When Al<sub>2</sub>SiO<sub>5</sub> (Pnnm) (+1.8% shear strain between [100] and [001]) is calculated with rigid-ion Morse (force field), the E(ε) − E(0) is 0.708 meV/atom and the τ<sub>shear</sub> is 1.205 GPa.

When NbNiSi3 (Cmmm) (+1.6% uniaxial strain along [001]) is calculated with SevenNet-l3i5 (machine-learned potential), the E(ε) − E(0) is 1.366 meV/atom and the uniaxial stress (tension positive) is 1.944 GPa.

We ran PET-OMAD-S (machine-learned potential) on Cu2CdSiSe2Te2 (Fmm2) (-0.75% biaxial strain in the (100) plane) and found that its E(ε) − E(0) is 0.798 meV/atom and its avg. in-plane stress (+ = tension) is -0.717 GPa.

We ran GFN1-xTB (tight binding) on InAl3P4 (Amm2) (+1% biaxial strain in the (100) plane) and found that its E(ε) − E(0) is 1.802 meV/atom and its avg. in-plane stress (+ = tension) is 1.269 GPa.

When Sr<sub>2</sub>LuBiO<sub>6</sub> (C2/m) (+0.8% biaxial strain in the (010) plane) is calculated with PET-OMat-S (machine-learned potential), the E(ε) − E(0) is 1.529 meV/atom and the avg. in-plane stress (+ = tension) is 2.001 GPa.

We ran PET-MAD-S 1.6 (machine-learned potential) on Ir<sub>7</sub>Hg (Fm-3m) (-1.5% biaxial strain in the (111) plane) and found that its E(ε) − E(0) is 12.24 meV/atom and its avg. in-plane stress (+ = tension) is -9.151 GPa.

When an ultrathin sheet of Mo<sub>2</sub>S<sub>2</sub>SeTe (+2.4% biaxial strain in its plane) is calculated with Stillinger-Weber (force field), the E(ε) − E(0) is 12.47 meV/atom and the mean normal membrane stress (tension positive) is 2.525 N/m.

We ran PET-MAD-S 1.6 (machine-learned potential) on SrCa<sub>3</sub>Po<sub>4</sub> (Pm-3m) (+1% biaxial strain in the (110) plane) and found that its E(ε) − E(0) is 1.572 meV/atom and its avg. in-plane stress (+ = tension) is 0.706 GPa.